{"formula": "tetragonal NbAs", "sg": "I41md", "case": "free-standing 0.69 nm thick (100) film, 4-layer slab at 300 K, current in the [001] direction", "xc": "r²SCAN", "remark": "not checked against measurements; a slightly lower magnetic state may exist", "conductance per unit width in the ballistic limit [G₀/nm]": 1.99, "ballistic conductance per unit area [×10¹⁵ S/m²]": 0.222, "conductance per unit cross section relative to bulk in the ballistic limit": 10.7, "fraction of bulk conductivity at the same constant scattering time": 6.88}
{"formula": "cubic CoSi2", "sg": "Fm-3m", "case": "free-standing 2.45 nm thick (111) film, 24-atomic-layer slab, both surfaces Si-terminated, unrelaxed spacing of 0.77 Å to the subsurface Co layer, T = 300 K, transport along [1-21]", "xc": "r²SCAN", "remark": "not checked against measurements", "conductance per unit width in the ballistic limit [G₀/nm]": 24.6, "ballistic conductance per unit area [×10¹⁵ S/m²]": 0.776, "conductance per unit cross section relative to bulk in the ballistic limit": 0.955, "fraction of bulk conductivity at the same constant scattering time": 0.776}
{"formula": "CoAl", "sg": "Pm-3m", "case": "free-standing 4.99 nm thick (110) film, 25 atomic layers, 300 K, current along [001]", "xc": "PBEsol", "remark": "not checked against measurements", "conductance per unit width in the ballistic limit [G₀/nm]": 32.1, "ballistic conductance per unit area [×10¹⁵ S/m²]": 0.498, "conductance per unit cross section relative to bulk in the ballistic limit": 1.02, "fraction of bulk conductivity at the same constant scattering time": 0.868}
{"formula": "cubic W", "sg": "Im-3m", "case": "free-standing 0.9 nm thick (110) film, 4-layer slab at 300 K, current in the [1-1-1] direction", "xc": "PBEsol on rescaled r2SCAN geometries", "remark": "not checked against measurements", "conductance per unit width in the ballistic limit [G₀/nm]": 15.7, "ballistic conductance per unit area [×10¹⁵ S/m²]": 1.36, "conductance per unit cross section relative to bulk in the ballistic limit": 1.43, "fraction of bulk conductivity at the same constant scattering time": 1.15}
{"formula": "cubic Mo3Al", "sg": "Pm-3n", "case": "free-standing 0.43 nm thick (100) film, 3-atomic-layer slab, Al/Mo termination on both surfaces, T = 300 K, transport along the higher-conductivity in-plane <100> direction", "xc": "PBEsol + non-self-consistent spin-orbit coupling on rescaled r2SCAN geometries", "remark": "not checked against measurements; functionals differ widely on its moments", "conductance per unit width in the ballistic limit [G₀/nm]": 5.07, "ballistic conductance per unit area [×10¹⁵ S/m²]": 0.913, "conductance per unit cross section relative to bulk in the ballistic limit": 1.65, "fraction of bulk conductivity at the same constant scattering time": 1.29}
{"formula": "hexagonal TaN", "sg": "P-6m2", "case": "free-standing 1.3 nm thick (0001) film, conduction along [11-20] at 300 K, 9 layers of atoms, each face ending in tantalum", "xc": "r²SCAN", "remark": "not checked against measurements; magnetic here, unlike the bulk, perhaps spuriously; functionals differ widely on its moments; another spin state competes", "conductance per unit width in the ballistic limit [G₀/nm]": 6.42, "ballistic conductance per unit area [×10¹⁵ S/m²]": 0.383, "conductance per unit cross section relative to bulk in the ballistic limit": 10.7, "fraction of bulk conductivity at the same constant scattering time": 10.4, "majority-spin fraction of the ballistic conductance [%]": 19}
{"formula": "hexagonal Ru", "sg": "P63/mmc", "case": "free-standing 1.07 nm thick (0001) film, slab of 5 atomic layers, ordered H adlayer (7.9 atoms/nm²) on the top surface, 300 K, transport along [1-100]", "xc": "RPBE on rescaled r2SCAN geometries", "remark": "not checked against measurements", "ballistic conductance per unit width at E − EF = -0.2 eV [G₀/nm]": 19.8, "ballistic conductance per unit width at E − EF = -0.1 eV [G₀/nm]": 21.4, "ballistic conductance per unit width at E − EF = +0.1 eV [G₀/nm]": 21.8, "ballistic conductance per unit width at E − EF = +0.2 eV [G₀/nm]": 21.8}
{"formula": "cubic Al3Sc", "sg": "Pm-3m", "case": "free-standing 0.43 nm thick (110) film, conduction along [1-10] at 300 K, 3 layers of atoms, each face ending in aluminum", "xc": "PBEsol on rescaled r2SCAN geometries", "remark": "not checked against measurements; functionals differ widely on its moments", "conductance per unit width in the ballistic limit [G₀/nm]": 3.41, "ballistic conductance per unit area [×10¹⁵ S/m²]": 0.611, "conductance per unit cross section relative to bulk in the ballistic limit": 1.06, "fraction of bulk conductivity at the same constant scattering time": 0.846}